At the r²SCAN level, CrFe14Ge (Cmmm) shows a plasma frequency of 3.72 eV, a rms Fermi velocity of 3.19 ×10⁵ m/s, a resistivity times mean free path of 14.6 ×10⁻¹⁶ Ω m², a lowest plasma frequency of 3.60 eV, a highest plasma frequency of 3.84 eV and a resistivity times mean free path along best axis of 13.9 ×10⁻¹⁶ Ω m². According to r²SCAN, CeRhAsN (No. 129) has a plasma frequency of 2.50 eV, a rms Fermi velocity of 2.60 ×10⁵ m/s, a resistivity times mean free path of 21.6 ×10⁻¹⁶ Ω m², a lowest plasma frequency of 0.72 eV, a highest plasma frequency of 3.02 eV and a resistivity times mean free path along best axis of 14.9 ×10⁻¹⁶ Ω m². At the r²SCAN level, Rh3Te4 (No. 12) shows a plasma frequency of 3.53 eV, a rms Fermi velocity of 5.08 ×10⁵ m/s, a resistivity times mean free path of 21.6 ×10⁻¹⁶ Ω m², a lowest plasma frequency of 3.02 eV, a highest plasma frequency of 3.87 eV and a resistivity times mean free path along best axis of 18.1 ×10⁻¹⁶ Ω m². According to r²SCAN, La5Ru2Ag (No. 140) has a plasma frequency of 2.58 eV, a rms Fermi velocity of 3.10 ×10⁵ m/s, a resistivity times mean free path of 24.6 ×10⁻¹⁶ Ω m², a lowest plasma frequency of 2.47 eV, a highest plasma frequency of 2.78 eV and a resistivity times mean free path along best axis of 22.3 ×10⁻¹⁶ Ω m². At the r²SCAN level, Hf2VAl3 (No. 166) shows a plasma frequency of 1.39 eV, a rms Fermi velocity of 2.19 ×10⁵ m/s, a resistivity times mean free path of 64.5 ×10⁻¹⁶ Ω m², a lowest plasma frequency of 1.21 eV, a highest plasma frequency of 1.69 eV and a resistivity times mean free path along best axis of 47.5 ×10⁻¹⁶ Ω m². At the r²SCAN level, SrPd6SiAs3 (P-6m2) shows a plasma frequency of 3.25 eV, a rms Fermi velocity of 3.42 ×10⁵ m/s, a resistivity times mean free path of 17.8 ×10⁻¹⁶ Ω m², a lowest plasma frequency of 3.18 eV, a highest plasma frequency of 3.38 eV and a resistivity times mean free path along best axis of 15.7 ×10⁻¹⁶ Ω m². At the r²SCAN+rVV10 level, Y2SnTe (No. 141) shows a plasma frequency of 1.95 eV, a rms Fermi velocity of 5.45 ×10⁵ m/s, a resistivity times mean free path of 72.8 ×10⁻¹⁶ Ω m², a lowest plasma frequency of 1.89 eV, a highest plasma frequency of 2.07 eV and a resistivity times mean free path along best axis of 64.3 ×10⁻¹⁶ Ω m². At the r²SCAN level, V4AuZnC2 (No. 187) shows a plasma frequency of 2.92 eV, a rms Fermi velocity of 2.98 ×10⁵ m/s, a resistivity times mean free path of 18.5 ×10⁻¹⁶ Ω m², a lowest plasma frequency of 2.80 eV, a highest plasma frequency of 2.98 eV and a resistivity times mean free path along best axis of 16.8 ×10⁻¹⁶ Ω m².